{"formula": "NiAlMo₈W₂", "sg": "No. 2", "xc": "r2SCAN", "unit cell dimension a [angstrom]": 5.130, "b-axis lattice constant [angstrom]": 6.310, "lattice parameter c [angstrom]": 6.803, "calculated density [g/cc]": 11.08, "average nearest-neighbor distance [angstrom]": 2.670}
{"formula": "MnBeS₂", "sg": "No. 122", "xc": "r2SCAN", "strong-absorption onset (α = 10 μm⁻¹) [eV]": 3.070, "reflectance R at λ = 589 nm [%]": 20.01, "589 nm refractive index": 2.619, "k at 589 nm": 0.000, "193 nm refractive index": 2.375, "k at 193 nm": 1.300}